Calculated properties

Compound	System	Theory	Remark	d(H–Cl) at the TS (bond formed) [Å]	d(Hf–O) at the TS (bond formed) [Å]	TS bond length of the O–H bond that is cleaved [Å]	TS bond length of the Hf–Cl bond that is cleaved [Å]	Lower bound on the imaginary frequency of the transition state [cm⁻¹]
α-cristobalite SiO2(101) with 4.9 single silanols per nm²	reaction O-HfCl3* + HCOOH → O-HfCl2(O2CH)* + HCl (co-reactant's ligand exchange; following O-H* + HfCl4 → O-HfCl3* + HCl; the grafted Hf is bonded to one O and one OH of the surface), 1.63 nm² cell	r2SCAN+rVV10	the saddle may be that of another motion	1.40	2.01	1.44	4.25	27